formula, system, functional, remark, "enthalpy minus the summed enthalpies of the isolated reactants, all at 298 K [kJ mol⁻¹]"
reactant complex of the gas-phase abstraction Ir(MeCp)(chd) + H → Ir(cyclo[CH2CHCHCHCHCH])(MeCp) + H2, "doublet; chd: 1,3-cyclohexadiene", PBE0-D3(BJ)//ωB97X-D3(BJ), not checked against measurements, -105.4
the reactant complex of the gas-phase ligand exchange AlF3 + SiH2Cl2 → AlHF2 + SiHCl2F, singlet, ωB97M-V//ωB97X-D3(BJ), not checked against measurements, -59.1
reactant adduct of the vapor-phase abstraction step WOF4 + H → WOF3 + HF, S = 1/2, PBE0-D3(BJ)//ωB97X-D3(BJ), not checked against measurements; strong spin-orbit coupling is left out, 0.5
intermediate of the gas-phase ligand exchange Rh(acac)(cod) + Al(CH3)3 → Rh(CH3)(cod) + Al(acac)(CH3)2, "singlet, with both the old and the new bonds; acac: acetylacetonate, cod: 1,5-cyclooctadiene", PBE0-D3(BJ)//ωB97X-D3(BJ), not checked against measurements, -79.6